Simulation summary

| compound | symmetry | system | theory | result |
|---|---|---|---|---|
| rhombohedral Rb2U3IrO12 | R-3m | - | DFT-HSE06 | calculated direct band gap 1.48 eV |
| monoclinic RbBa2P5O15 | Pc | - | DFT-r2SCAN | elastic stiffness C44 22.9 GPa; elastic stiffness C55 24.3 GPa; elastic stiffness C66 23.1 GPa; elastic stiffness C15 2.5 GPa; elastic stiffness C25 1.0 GPa; elastic stiffness C35 6.4 GPa |
| hexagonal Hf6ZnGa2 | P-62m | - | DFT-r2SCAN | unscreened Drude ħω_p 4.11 eV; minimum principal-axis bare plasma energy ħω_p,min 1.73 eV; first (lowest) plasmon energy 16.60 eV; solar absorptance αs (opaque) 43 %; visible light transmission (VLT) through a 10 nm film 21 %; hyperbolic spectral bandwidth Δ(ħω) 0.00 eV |
| NaPuW2O8 | I-4 | - | DFT-r2SCAN | distance between the nearest tungsten and oxygen atoms 1.79 Å; distance between the nearest plutonium and oxygen atoms 2.44 Å; distance between the nearest sodium and oxygen atoms 2.49 Å |
| monoclinic K2MnNp2Se6 | C2/m | 237Np Mössbauer parameters | r2SCAN+rVV10 | chemical isomer shift of neptunium with respect to NpAl2 1 mm/s |
| tetragonal YPd5Ge | P4/mmm | - | DFT-r2SCAN | elastic stiffness C11 207 GPa; elastic stiffness C12 131 GPa; elastic stiffness C13 106 GPa; elastic stiffness C33 223 GPa; elastic stiffness C44 57.4 GPa; elastic stiffness C66 80.7 GPa |
| C10H10N12NiO2 | P21/c | - | r2SCAN+rVV10 | energy above the convex hull 238 meV atom⁻¹; cohesive energy of the solid 4.89 eV atom⁻¹; ρ 1.93 g/cm³ |
| Sc4CSb2 | I4/mmm | - | DFT-r2SCAN | lightness in the CIE L*a*b* color space 65; CIELAB a* 1; b* coordinate in CIELAB colour space -5; CIELAB chroma 5 |